Computed values

## AgAsSe2 [No. 166]
r2SCAN with spin–orbit coupling results
valence-band spin splitting: 0.00 meV
spin-splitting coefficient α_VB: 0.00 eV Å
conduction band spin-splitting energy: 0.00 meV
spin-splitting parameter α of the conduction band: 0.00 eV Å

## CuPH2Se4 [No. 1]
r2SCAN with spin–orbit coupling results
valence-band spin splitting: 8 meV
spin-splitting coefficient α_VB: 0.11 eV Å
conduction band spin-splitting energy: 17 meV

## C7H14BiNO2S2 [P21]
r2SCAN with spin–orbit coupling results
valence-band spin splitting: 9 meV
conduction band spin-splitting energy: 210 meV
spin-splitting parameter α of the conduction band: 0.72 eV Å

## NaScSn2Cl8 [P2/m]
r2SCAN with spin–orbit coupling results
valence-band spin splitting: 0.00 meV
spin-splitting coefficient α_VB: 0.00 eV Å
conduction band spin-splitting energy: 0.00 meV
spin-splitting parameter α of the conduction band: 0.00 eV Å

## C24H40N2Si2 [No. 2]
r2SCAN with spin–orbit coupling results
valence-band spin splitting: 0.00 meV
spin-splitting coefficient α_VB: 0.00 eV Å
conduction band spin-splitting energy: 0.00 meV
spin-splitting parameter α of the conduction band: 0.00 eV Å

## Ca4MgF10 [I4/m]
r2SCAN with spin–orbit coupling results
valence-band spin splitting: 0.00 meV
spin-splitting coefficient α_VB: 0.00 eV Å
conduction band spin-splitting energy: 0.00 meV
spin-splitting parameter α of the conduction band: 0.00 eV Å

## Ba2SiS4 [No. 14]
r2SCAN with spin–orbit coupling results
valence-band spin splitting: 0.00 meV
spin-splitting coefficient α_VB: 0.00 eV Å
conduction band spin-splitting energy: 0.00 meV
spin-splitting parameter α of the conduction band: 0.00 eV Å

## NaPbCl3 [No. 63]
r2SCAN with spin–orbit coupling results
valence-band spin splitting: 0.00 meV
spin-splitting coefficient α_VB: 0.00 eV Å
conduction band spin-splitting energy: 0.00 meV
spin-splitting parameter α of the conduction band: 0.00 eV Å